DFT results

According to PW91, PdTe2 (space group P-3m1) has a density of states within about 0.2 eV of the Fermi level of 0.495 states/eV per atom and a mean Fermi velocity of 6.411 10⁵ m/s.
According to r²SCAN, W2MoN3 (space group Imm2) (-1.2% biaxial strain in the (001) plane) has a longest distance from W to its first shell of neighbours of 2.214 Å and a strain normal to the (001) plane of 0.885 %.
According to GGA-PBEsol, CsH2PO4 (space group P21/m) (+1.12% shear strain between [001] and [010]) has an energy relative to the unstrained cell of 0.049 meV/atom and a shear stress of 0.114 GPa.
At the GLLB-SC level, an ultrathin sheet of GaS shows a calculated smallest direct gap of 3.719 eV.
According to GW (G0W0@PBE), rutile-type ZrO2 (space group P42/mnm) (+3.6% biaxial strain in the (001) plane) has a calculated band gap of 4.90 eV. Measurements on unstrained ZrO2 (phase not stated) find a band gap of 5.7 eV (approximate).
At the GGA-PBEsol level, Hf2ZrTiO8 (space group #111) shows a lattice constant a of 5.024 Å, a lattice constant c of 5.037 Å, a density of 8.151 g/cm³, a mean distance to the nearest neighbour of 1.989 Å, a shortest distance from Ti to its first shell of neighbours of 1.860 Å and a longest distance from Ti to its first shell of neighbours of 1.860 Å.
At the GGA-PBE level, PtAg3 (space group #221) (biaxially strained by +2.25% in the (001) plane, cell otherwise fixed) shows a density of states within about 0.2 eV of the Fermi level of 0.324 states/eV per atom and a mean Fermi velocity of 8.794 10⁵ m/s.
At the GGA-PBE level, BeCdZnS3 (space group #156) shows a volume of 20.0 Å³ per atom.